Calculations on Sc₃C₄ [Cmcm, no. 63] (spin-orbit: if heavy) with anisotropic Eliashberg theory in r²SCAN yield a r2SCAN superconducting critical temperature from the anisotropic Eliashberg equations with any spin–orbit coupling (SOC) correction applied of 0.0 K.
With anisotropic Eliashberg theory in r²SCAN, we obtain for BaTiNb₂N₄ [P4/nmm, no. 129] (spin-orbit: if heavy) a r2SCAN superconducting critical temperature from the anisotropic Eliashberg equations with any spin–orbit coupling (SOC) correction applied of 4.6 K.
With anisotropic Eliashberg theory in r²SCAN, we obtain for TiV4C4 [C2/m] (spin-orbit: if heavy) a r2SCAN superconducting critical temperature from the anisotropic Eliashberg equations with any spin–orbit coupling (SOC) correction applied of 0.0 K.
Calculations on Nb₄CoSi [P4/mcc, no. 124] (spin-orbit: if heavy) with anisotropic Eliashberg theory in r²SCAN yield a r2SCAN superconducting critical temperature from the anisotropic Eliashberg equations with any spin–orbit coupling (SOC) correction applied of 6.7 K.
Calculations on Ti₃Nb₃Ga₂ [R32, no. 155] (spin-orbit: if heavy) with anisotropic Eliashberg theory in r²SCAN yield a r2SCAN superconducting critical temperature from the anisotropic Eliashberg equations with any spin–orbit coupling (SOC) correction applied of 20.9 K.
Calculations on ScBeSi [P6₃/mmc, no. 194] (spin-orbit: if heavy) with anisotropic Eliashberg theory in r²SCAN yield a r2SCAN superconducting critical temperature from the anisotropic Eliashberg equations with any spin–orbit coupling (SOC) correction applied of 0.0 K.
With anisotropic Eliashberg theory in r²SCAN, we obtain for MgNbB₄ [P6/mmm, no. 191] (spin-orbit: if heavy) a r2SCAN superconducting critical temperature from the anisotropic Eliashberg equations with any spin–orbit coupling (SOC) correction applied of 6.0 K.
With anisotropic Eliashberg theory in r²SCAN, we obtain for LaB12 [Fm-3m] (spin-orbit: if heavy) a r2SCAN superconducting critical temperature from the anisotropic Eliashberg equations with any spin–orbit coupling (SOC) correction applied of 0.0 K.
Calculations on TiNb₂Cu [P4/nmm, no. 129] (spin-orbit: if heavy) with anisotropic Eliashberg theory in r²SCAN yield a r2SCAN superconducting critical temperature from the anisotropic Eliashberg equations with any spin–orbit coupling (SOC) correction applied of 15.1 K.
With anisotropic Eliashberg theory in r²SCAN, we obtain for ZrNbAl₆ [Fm3̄m, no. 225] (spin-orbit: if heavy) a r2SCAN superconducting critical temperature from the anisotropic Eliashberg equations with any spin–orbit coupling (SOC) correction applied of 3.6 K.
With anisotropic Eliashberg theory in r²SCAN, we obtain for Ti₂Nb₂C₃N [R3̄m, no. 166] (spin-orbit: if heavy) a r2SCAN superconducting critical temperature from the anisotropic Eliashberg equations with any spin–orbit coupling (SOC) correction applied of 8.9 K.
With anisotropic Eliashberg theory in r²SCAN, we obtain for Nb₂SiC [P6₃/mmc, no. 194] (spin-orbit: if heavy) a r2SCAN superconducting critical temperature from the anisotropic Eliashberg equations with any spin–orbit coupling (SOC) correction applied of 0.3 K.